formula & symmetry & functional & result \\
\hline
YCeH2I4 & P-6m2, hexagonal & r2SCAN+rVV10 & closest Ce–H contact distance 2.35 Å; closest Y–H contact distance 2.35 Å; closest Y–I contact distance 3.14 Å; closest Ce–I contact distance 3.22 Å \\
Cs4GeO4 & P-1, triclinic & r2SCAN shifted to the HSE06 gap & direct absorption edge (α = 1 μm⁻¹) 4.24 eV; calculated optical absorption onset relative to Eg 0.51 eV; direct absorption edge (α = 10 μm⁻¹) 5.51 eV; direct absorption coefficient at 589 nm 0.00 per μm; maximum theoretical PV efficiency for a 0.5-micrometer-thick absorber (direct absorption only) 0.0 % \\
AlNiCoHf & F-43m, cubic & r²SCAN & formation energy per atom -0.60 eV atom⁻¹ \\
Y2Se2S & Cmcm & r2SCAN shifted to the HSE06 gap & refractive index na at 589 nm 2.99; b-axis refractive index at 589 nm 2.87; nc(589 nm) 2.85 \\
VB2O4 & C2/c, monoclinic & r2SCAN+U & modulus of elasticity in shear 132 GPa; E-modulus 325 GPa; Poisson's ratio 0.23; volumetric mass density 4.04 g/cm^3; K 202 GPa; universal anisotropy factor AU 0.37 \\
Ba4AuIn2 & I4/mmm & r²SCAN & absorption cross section per particle volume (C_abs/V) for a small sphere immersed in water, 400 to 700 nm 35 μm²/μm³; absorption cross section per particle volume (C_abs/V) for a small sphere immersed in water, 700 to 1350 nm 8.3 μm²/μm³ \\
AuCd-type IrMo & - & r²SCAN & ⟨q_Bader⟩(Mo) 0.86 e; ⟨q_Bader⟩(Ir) -0.86 e \\
GaZnMg2 & Amm2, orthorhombic & r²SCAN & formation energy per atom -0.13 eV atom⁻¹ \\